DFT results

CaRuO3 [Cmcm] | PBE (remark: doubtful) | electronic density of states at the Fermi level N(EF): 0.554 states/eV per atom
Sn2CGe [P-4m2, no. 115], under an applied pressure of 6 GPa | LDA | electronic density of states at the Fermi level N(EF): 0.078 states/eV per atom
intermetallic RuCuAl2 [P4/mmm, no. 123] | LDA | electronic density of states at the Fermi level N(EF): 0.308 states/eV per atom | average Fermi velocity: 6.541 10⁵ m/s
Cr3Si-type Mo3Si | PW91 (remark: doubtful) | electronic density of states at the Fermi level N(EF): 0.519 states/eV per atom
CrCoSb4 [P2/m] | PBE | electronic density of states at the Fermi level N(EF): 0.418 states/eV per atom | spin polarization ratio near the Fermi energy: -53.11 % | maximum local spin moment: 1.943 μ_B
γ-TiCu [P4/nmm] | WC | electronic density of states at the Fermi level N(EF): 0.620 states/eV per atom | average Fermi velocity: 3.912 10⁵ m/s
intermetallic Ni2AgSn [Fm-3m, no. 225], +1.6% equibiaxial strain in (111) | revPBE | electronic density of states at the Fermi level N(EF): 0.606 states/eV per atom | average Fermi velocity: 5.908 10⁵ m/s
Ti4Al2CP [P-3m1] | TPSS | electronic density of states at the Fermi level N(EF): 0.554 states/eV per atom
C54 NbSi2 [Fddd, no. 70] | PBE | electronic density of states at the Fermi level N(EF): 0.322 states/eV per atom
PdPtGeSi [Pm], on the lattice of NiPtGeSi | PBE | electronic density of states at the Fermi level N(EF): 0.230 states/eV per atom
Pb2HfTaO6 (lead hafnium tantalum oxide) [Fm-3m, no. 225] | PBEsol | electronic density of states at the Fermi level N(EF): 0.447 states/eV per atom
HfSnS2Se2 [P2/m], +1% biaxial strain in the (100) plane | RPBE | electronic density of states at the Fermi level N(EF): 0.124 states/eV per atom